Calculated properties

According to DFT-PBEsol, a neutral O vacancy (next to 1 Nb and 2 V) in VNbO4 in P21/c (36-atom cell, from the pure elements) has an E_f of 5.08 eV.
According to DFT-r2SCAN, tetragonal lanthanum ruthenium phosphide (LaRu2P2) in I4/mmm has a mean density of states in a window of roughly ±0.2 eV centred on E_F of 0.453 states/eV per atom.
At the SevenNet-l3i5+D3(BJ) (machine-learned potential) level, hexagonal trilithium phosphide(11-20) in P63/mmc (film thickness 10.6 Å) shows a specific surface energy of 1.18 J m-2.
At the PET-OMAD-S+D3(BJ) (machine-learned potential) level, hexagonal ordered Mo0.25W0.75O2 in P-6m2 (remark: doubtful: the cell and its end members may not have kept one structure) shows a mixing energy relative to WO2 and MoO2 in the P63/mmc structure of 0.183 meV per atom.
According to MACE-MPA-0+D3(BJ) (machine-learned potential), orthorhombic gadolinium scandium oxide(001) (film thickness 10.9 Å) has a specific surface energy of 1.76 J m-2.
According to vdW-DF-cx, orthorhombic Pt-Ni-Zn compound PtNiZn2(110) in Pmmm (film thickness 4.3 Å) (remark: doubtful) has a mean density of states in a window of roughly ±0.2 eV centred on E_F of 0.394 states/eV per atom.
At the DFT-PBEsol level, orthorhombic ordered PtIn1.5Al0.5(010) in Cmmm (film thickness 18.8 Å) shows a work function Φ of 4.55 eV.
According to DFT (LDA), NbCrN in P4/nmm (under -1.2% of biaxial strain in the (001) plane) has a mean density of states in a window of roughly ±0.4 eV centred on E_F of 0.371 states/eV per atom.